Simulation summary

Within PBEsol, PdGeO2 (R-3m) (-2.4% biaxial strain in the (0001) plane) is found to have a length of lattice vector a of 2.907 Å, a unit cell dimension c of 19.29 Å, a density ρ of 7.447 g/cc, a mean NN distance of 2.024 Å, a shortest bond length from Ge to its first coordination sphere of 1.973 Å and a longest Ge bond length in the first coordination shell of 1.973 Å.
BaTi2Sb2S (P4/mmm) (+1.6% uniaxial strain along [001]) was studied in PBEsol, where its length of lattice vector a equals 4.660 Å, its unit cell dimension c equals 6.598 Å, its density ρ equals 5.895 g/cc, its mean NN distance equals 2.681 Å, its shortest bond length from Ti to its first coordination sphere equals 2.330 Å and its longest Ti bond length in the first coordination shell equals 2.330 Å.
FePtPdNi (#47) (-0.75% biaxial strain in the (010) plane) was studied in PBEsol, where its length of lattice vector a equals 3.592 Å, its lattice parameter b equals 3.819 Å, its unit cell dimension c equals 3.778 Å, its density ρ equals 13.33 g/cc, its mean NN distance equals 2.607 Å and its shortest bond length from Fe to its first coordination sphere equals 2.607 Å.
Within PBE, Ta$_{2}$NbCo$_{9}$ (#123) is found to have a length of lattice vector a of 3.632 Å, a unit cell dimension c of 10.90 Å, a density ρ of 11.38 g/cc, a mean NN distance of 2.567 Å, a shortest bond length from Nb to its first coordination sphere of 2.566 Å and a longest Nb bond length in the first coordination shell of 2.568 Å.
GeTi$_{3}$O$_{8}$ (#160) (+1.2% biaxial strain in the (0001) plane) was studied in PBEsol, where its length of lattice vector a equals 5.897 Å, its unit cell dimension c equals 28.23 Å, its density ρ equals 2.017 g/cc, its mean NN distance equals 1.779 Å, its shortest bond length from Ti to its first coordination sphere equals 1.793 Å and its longest Ti bond length in the first coordination shell equals 1.814 Å.
Within PBEsol, Ni$_{2}$PtCuAl$_{2}$ (#115) (at 10 GPa) is found to have a length of lattice vector a of 3.997 Å, a unit cell dimension c of 5.283 Å, a density ρ of 8.462 g/cc, a mean NN distance of 2.357 Å, a shortest bond length from Pt to its first coordination sphere of 2.430 Å and a longest Pt bond length in the first coordination shell of 2.641 Å.
Within PBE+U, Na4VNi3O8 (R-3m) is found to have a length of lattice vector a of 6.244 Å and a unit cell dimension c of 14.90 Å.
Within PBE, Ca$_{3}$Mn$_{4}$Pb$_{4}$ (#121) is found to have a length of lattice vector a of 8.157 Å and a unit cell dimension c of 8.209 Å.
Within PBE, ScCu$_{3}$In$_{2}$O$_{6}$ (#12) (-1.5% uniaxial strain along [100]) is found to have a length of lattice vector a of 11.60 Å, a lattice parameter b of 3.335 Å, a unit cell dimension c of 9.736 Å, a density ρ of 5.596 g/cc, a mean NN distance of 1.924 Å and a shortest bond length from Cu to its first coordination sphere of 1.834 Å.
Zr$_{2}$TiMoS$_{8}$ (#10) (+1% uniaxial strain along [100]) was studied in rev-vdW-DF2, where its length of lattice vector a equals 6.079 Å, its lattice parameter b equals 3.459 Å, its unit cell dimension c equals 11.48 Å, its density ρ equals 4.009 g/cc, its mean NN distance equals 2.466 Å and its shortest bond length from Mo to its first coordination sphere equals 2.461 Å.
Within PBE, Nb (Im-3m) is found to have a length of lattice vector a of 3.313 Å, a density ρ of 8.488 g/cc, a mean NN distance of 2.869 Å and a shortest Nb nearest-neighbor distance of 2.869 Å. Experiment gives Nb (Im-3m) a = 3.3 Å (cubic) and a density of 8.57 g/cm³ (at STP).
Within PBE, Dy$_{4}$Ni$_{4}$Ge$_{5}$As$_{2}$ (#139) is found to have a length of lattice vector a of 13.81 Å and a unit cell dimension c of 5.470 Å.